SiH(NMe2)3 adsorbed on bare amorphous InGaZnO4 (molecularly adsorbed at 0.86 per nm²) was studied in r2SCAN+rVV10 (remark: one small patch, and a learned potential made the glass; at best metastable, as a reacted form is lower in r2SCAN+rVV10; a bond of the surface opens), where its Q_Bader(adsorbate), net equals 0.39 e and its adsorption-induced change in vacuum level, ΔE_vac equals -1.21 eV.
The band of the O-H stretch of hydrogen-bonded OH bonded to Si (the 2nd highest in wavenumber of 3 such; one mode per cell) at the reacting site before the step O-H* + O-Hf(C5H5)(NMe2)2* → (O)2Hf(C5H5)(NMe2)* + HNMe2 (earlier: HfCp(NMe2)3 binds at O-H and loses NMe2 as HNMe2) on a-SiO₂ surface at a coverage of 4.1 OH/nm² (lateral cell size 1.5 nm²) was studied in GGA-PBEsol (remark: one small patch, and a learned potential made the glass), where its average length of the stretching bonds equals 1.001 Å.